Formula & Symmetry & System & Method & Remark & Result \\
\hline
clean (111) facet of Cu & - & reaction Ru(tmm)(CO)3 → Ru(tmm)(CO)2* + CO* (Ru(tmm)(CO)3 = tricarbonyl(trimethylenemethane)ruthenium) at a full inhibitor layer of ethanol (bound by EtOH → C2H5O* + ½ H2; 4.7 per nm²), less one molecule per cell,, lateral cell area: 1.48 nm² & r2SCAN+rVV10 & the inhibitors move aside, over an unknown barrier & reacting Ru-C distance at the transition state 2.66 Å; reacting C-Cu distance at the transition state 1.91 Å \\
(101) surface of α-cristobalite SiO$_{2}$ with 4.9 F/nm² & - & ligand transfer F* + Si(CH3)4 → CH3* + SiF(CH3)3, which hands CH3 to a top Si atom (originally bonded to 3 O and 1 F), lateral cell area of 1.63 nm² & r2SCAN+rVV10 & this method missed its lab check on barriers & activation barrier (from the adsorbed state) 2.52 eV; transition-state energy (relative to the separated reactants) 2.17 eV; reverse barrier (from the adsorbed products) 2.80 eV; overall barrier (largest rise from any state to a later one, desorption included) 2.52 eV \\
GaCl$_{3}$/anatase-TiO$_{2}$(101), clean surface & - & non-dissociative adsorption, θ = 0.86 nm⁻² & r2SCAN+rVV10 & - & shortest bond from adsorbate Cl to surface Ti 2.69 Å; shortest bond from adsorbate Ga to surface O 1.87 Å; largest change in Ga-Cl bond length on adsorption 0.116 Å \\
β-Si3N4(0001) with 6.0 OH and 6.0 NH per nm² & - & dichlorobis(cyclopentadienyl)hafnium adsorbed, 1.50 nm² cell, gas at 10 Pa & transition-state theory on ωB97M-V//r2SCAN+rVV10 & not checked against measurements; the slab has a lower form & log10 of the equilibrium fractional coverage by the intact molecule, ignoring reactions (250 °C) -6.1 \\
polar orthorhombic (Pca21) ZrO$_{2}$ with Gd on 6.25% of the cation sites and compensating vacancies on 1.56% of the O sites & - & epitaxially strained to the (001) plane of the polar phase at 0% biaxial strain, in its own lowest-energy orientation, single Zr$_{30}$Gd$_{2}$O$_{63}$ SQS & HSE06 on r2SCAN+rVV10 geometries & not checked against measurements & energy relative to the polar Pca21 film 0.0 meV per formula unit \\
zinc-blende-type Al$_{0.75}$Sc$_{0.25}$N alloyed with Ca and Zr at cation fractions of 4.17% and 4.17%, respectively & - & fully relaxed, single Al$_{32}$Sc$_{12}$Zr$_{2}$Ca$_{2}$N$_{48}$ SQS & GGA-PBEsol & not checked against measurements & lattice constant a 4.552 Å \\
Bi/Li-substituted SrTiO$_{3}$ in the perovskite structure (1 Sr-site Bi and 1 Sr-site Li per 4 f.u.) & - & most stable configuration found, stress-free, Pm symmetry, pseudocubic setting (a ≤ b ≤ c) & r2SCAN+rVV10 & not checked against measurements & lattice constant a 3.836 Å; lattice constant b 3.866 Å; lattice constant c 3.970 Å; volume per formula unit 58.87 Å³; mean bond angle at the anions that join octahedra 159.0 degrees; largest deviation of a cell angle from 90° 1.2 degrees \\
gas-phase reaction NH3 + cyclo[OSiH2OSiH2OSiH2OSiH2] → NH2SiH2OSiH2OSiH2OSiH2OH & - & second reactant: a molecular model of a siloxane ring of four Si; surface modeled: silica & r2SCAN-D4//ωB97X-D3(BJ) & not checked against measurements & activation enthalpy at 298 K (from separated reactants, singlet path) 110.6 kJ/mol \\
underdense amorphous InGaZnO$_{4}$ of density 5.24 g/cm³ & - & O atom (of a hydroxyl; neighbours Zn at 2.20 Å (which has 4 O), In at 2.21 Å (5 O), In at 2.26 Å (5 O); H at 0.975 Å; 0.97 Å from the defect) at interstitial H (charge +1; as a hydroxyl; nearest metals Zn at 2.6 Å, In at 2.6 Å, In at 2.7 Å, Zn at 2.9 Å and Zn at 3.1 Å), 1 eV line broadening, absolute energy scale set by the measured peak of ZnO & r2SCAN with a full core hole & not checked against measurements; a learned potential made the glass & peak cross-section of the O K-edge absorption (the only peak) 1.39 Mb \\
V_O near the GeO$_{2}$/Ge(001) interface & - & 0.6 Å into the amorphous GeO2 from interface 1, total charge +1, reaction: among the atoms of Ge-H-Ge, a step that breaks Ge-H and forms Ge-Ge and O-H & r2SCAN + transition-state theory with a kT/h prefactor & one path at one site in one model; a more direct path may be much lower; may include a change elsewhere in the stack; more than one step, with one saddle converged; not checked against measurements & log10 of the zero-point-corrected forward rate per second (at 125 °C) -2.4; log10 of the zero-point-corrected forward rate per second (at 400 °C) 4.1 \\
adlayer of SiF on the Si termination of Mo$_{3}$Si(110) & - & simulation cell of 1.35 nm² in the surface plane & r2SCAN+rVV10//rev-vdW-DF2 & not checked against measurements; at best metastable in rev-vdW-DF2; a forced packing, past saturation & mean formation energy per adsorbate (14.0 per nm², against HF(g), SiH4(g) and H2(g)) -1.11 eV \\
amorphous HfO2 with 6.7 OH per nm² & - & H2O adsorbed on a full inhibitor layer of bis(dimethylamino)dimethylsilane (bound by SiMe2(NMe2)2 + H* → SiC4H12N* + C2H7N; 1.7 per nm²), 1.19 nm² cell & r2SCAN+rVV10 & one patch of a glass that a learned potential made & change in the cell's dipole moment on adsorption (positive if its positive end points outward) -0.04 e Å; zero-point correction to the adsorption energy 0.09 eV; harmonic entropy of adsorption (250 °C, 1 bar) -137 J/(mol K) \\
gas-phase reaction HfCl4 + SiH3OH → Hf(OSiH3)Cl3 + HCl & - & second reactant: a molecular model of a lone silanol, in its smallest model; surface modeled: silica & transition-state theory with Eckart tunneling on ωB97M-V//ωB97X-D3(BJ) & not checked against measurements & log10 of the reaction probability per collision (100 °C, high-pressure limit) -4.2; log10 of the reaction probability per collision (200 °C, high-pressure limit) -4.4; log10 of the reaction probability per collision (300 °C, high-pressure limit) -4.5; log10 of the reaction probability per collision (400 °C, high-pressure limit) -4.5 \\
isolated neutral Cl–Ba atom pair & - & lowest state found, referenced to the free atoms & scalar-relativistic LDA & not checked against measurements & interaction energy (0.25 Å apart) 9722.0 eV; interaction energy (0.3 Å apart) 6391.0 eV; interaction energy (0.35 Å apart) 4301.0 eV; interaction energy (0.4 Å apart) 3014.7 eV; interaction energy (0.45 Å apart) 2192.0 eV; interaction energy (0.5 Å apart) 1641.2 eV \\
gaseous SiH3(OAc)⁺ & - & doublet, in loosely held pieces, cation of: (acetato)silane & ωB97X-D3(BJ) & - & shortest Si-H distance 1.462 Å; shortest Si-O distance 1.753 Å \\
tetragonal titanium trialuminide & I4/mmm & vacancies created by randomly removing Ti atoms, D0₂₂ structure, 3.1 defects per 100 lattice sites, i.e. 12% of the Ti sublattice & r2SCAN on PBEsol geometries & - & rough share of the projected density of states at the Fermi level (on Ti) 84 %; rough share of the projected density of states at the Fermi level (on Al) 16 % \\
wurtzite-structure GaN with 16.7% of its cation sites occupied by Sc & - & (0001) epitaxial film, -3% biaxial strain, alloy modeled by one Ga$_{40}$Sc$_{8}$N$_{48}$ SQS & r²SCAN & the same calculation in r2SCAN+rVV10 missed its lab check & optical permittivity perpendicular to c 5.44; optical permittivity along c 5.76 \\
isolated neutral Pd–Cd atom pair & - & lowest electronic state obtained, classical binary collision, repulsive part of the potential only, energy in the centre-of-mass frame & scalar-relativistic PBE0 & not checked against measurements & momentum-transfer cross section (at 100 eV) 5.26 Å²; momentum-transfer cross section (at 300 eV) 3.37 Å²; momentum-transfer cross section (at 1000 eV) 1.88 Å²; momentum-transfer cross section (at 3000 eV) 1.04 Å² \\
tetragonal GeSi$_{3}$ & P-4m2 & hafnium atom occupying a silicon lattice site, ordered alloy, 2g site coordinated by 2 Si and 2 Ge, mean distance 2.38 Å & DD-RSH-CAM & a charge may not be stable; a further charge may be stable; this method missed its lab check & highest stable charge 2 e; lowest stable charge 0.00 e \\
cubic trinickel silicide & Pm-3m & nitrogen at an interstitial site, minimum-energy position, CN = 6 (N–Ni), via dissociation of NH$_{3}$ into dissolved N and free H$_{2}$ & RPBE on rescaled r2SCAN geometries & not checked against measurements & solution energy (without zero-point energy) 3.05 eV; solution energy (with zero-point energy from r2SCAN) 2.68 eV \\
reaction Pt(CO)$_{2}$(OH$_{2}$)⁺(g) → Pt(CO)$_{2}$(g) + H$_{2}$O⁺(g) & - & - & ωB97M-V//ωB97X-D3(BJ) & not checked against measurements; a structure keeps a stray imaginary mode & dissociation energy at 0 K 4.82 eV \\
parallel-stacked 4-layer WS$_{2}$ with an AbA BcB AbA BcB sequence & - & registry given bottom first, anions in caps, symmetric dual-gate FET doping, electronic T = 300 K, frozen ions, top-minus-bottom vacuum offset with both sides extrapolated to the slab center (halfway between the outermost atoms) & r2SCAN+rVV10 & this method missed its lab check & electrostatic potential step with 3×10¹³ holes per cm² -46.4 mV; electrostatic potential step with 1×10¹³ holes per cm² -56.8 mV; electrostatic potential step with 0.3×10¹³ holes per cm² -55.4 mV; electrostatic potential step with no carriers -53.1 mV; electrostatic potential step with 0.3×10¹³ electrons per cm² -48.6 mV; electrostatic potential step with 1×10¹³ electrons per cm² -32.8 mV \\
orthorhombic nickel monosilicide & Pnma & vacancy-assisted copper migration, substitutional on the Si site, paired with a Si vacancy, b < a < c setting & PBEsol on r2SCAN geometries & the same calculation in r2SCAN missed its lab check & activation energy of diffusion at a fixed vacancy concentration 1.33 eV \\
gaseous Pt(allyl)2 & - & name: bis(allyl)platinum & r2SCAN-D4//ωB97X-D3(BJ) & not checked against measurements; the ion is at best metastable & adiabatic electron affinity (the anion is rearranged) -0.14 eV; anion vertical detachment energy (the anion is rearranged) 0.39 eV \\
Pd vacancy on the Si-terminated (001) surface of MnP-type PdSi & - & ideal bulk truncation, energetically most favorable termination & r2SCAN + transition-state theory with r2SCAN vibrations & this method missed its lab check on pure metals' adatoms; its lowest form is Si vacancy plus Pd vacancy plus Si adatom; a lower path may exist; a lower form of the defect may exist; may depend on the cell's size; this ideal face wouldn't be stable in equilibrium & log10 of the defect's own diffusion coefficient in cm²/s at 300 °C (along [010]) -17.3 \\
surface step CH$_{2}$* + O* → CH* + OH* on the (10-15) face of ruthenium & - & - & optB88-vdW//rev-vdW-DF2 & not checked against measurements & reaction energy (each species adsorbed separately) -0.19 eV \\
substitutional N at the O site in a-InGaZnO with In:Ga:Zn = 1:1:4 & - & O site originally coordinated by four Zn atoms at 1.99, 2.03, 2.04 and 2.09 Å & r²SCAN & a learned potential made the glass; not checked against measurements, and a related check on crystals missed; a single hole may be bound too weakly; one site in one model & transition level below conduction band (+1/0) 0.97 eV; transition level below conduction band (0/-1) 0.67 eV; transition level above valence band (+1/0) 0.23 eV; transition level above valence band (0/-1) 0.53 eV \\
gaseous Ru(OMe)⁺ & - & quintet, cation of: methoxoruthenium & ωB97M-V//ωB97X-D3(BJ) & the singlet is spin-contaminated, so the true gap may differ much & electronic energy of the singlet relative to the quintet 0.50 eV \\
O vacancy plus added NH near the interface between amorphous Al$_{2}$O$_{3}$ and the amorphous In$_{3}$GaZn$_{2}$O$_{8}$ beneath it & - & 0.4 Å from interface 1 on the amorphous In$_{3}$GaZn$_{2}$O$_{8}$ side & r²SCAN & one site in one model; a lower structure may be missing; includes a wider rearrangement of the stack; not checked against measurements & passivation reaction energy (negative if exothermic) exchanging atoms with N2 molecules and H2 molecules (Fermi level at mid-gap of amorphous In3GaZn2O8) 1.31 eV; passivation reaction energy (negative if exothermic) from NH3, releasing H2 (Fermi level at mid-gap of amorphous In3GaZn2O8) 2.30 eV \\
Mo(CH2CHCH2)4 adsorbed on Mo(110) & - & - & detailed balance with unit sticking on RPBE//rev-vdW-DF2 & the same calculation in rev-vdW-DF2 missed its lab check on binding energies & log10 of the desorption rate constant in s⁻¹ (200 °C) 10.7; log10 of the desorption rate constant in s⁻¹ (300 °C) 11.8; log10 of the desorption rate constant in s⁻¹ (400 °C) 12.5 \\
wurtzite-structure ZnO with 8.33% of its cation sites occupied by Be & - & (0001) growth plane, -1% biaxial strain, one quasi-random Zn$_{44}$Be$_{4}$O$_{48}$ simulation cell, free of domain walls & r2SCAN+rVV10 & not checked against measurements & elastic constant C11 224 GPa; elastic constant C12 138 GPa; elastic constant C13 122 GPa; elastic constant C33 255 GPa; elastic constant C44 39 GPa \\
aluminum nitride & - & germanium atom occupying an aluminum lattice site, charge state +1 & r²SCAN & - & distance from Ge to N (the 3 nearest N) 1.88 Å; stretching force constant between Ge and N (the 3 nearest N) 12.7 eV/Å²; distance from Ge to N (the 4th nearest N) 1.89 Å; stretching force constant between Ge and N (the 4th nearest N) 11.9 eV/Å² \\